- CuPt3Sc3Ge2 (#157), Y_Sc, site fraction 1/9: HSE06 near-Fermi-level density of states (DOS, window half-width ≈ 0.4 eV) 0.368 states/eV per atom
- Ni3Co2Mo2Si8 (#160), As_Si (site 6 of 8), site fraction 1/24: HSE06 near-Fermi-level density of states (DOS, window half-width ≈ 0.4 eV) 0.321 states/eV per atom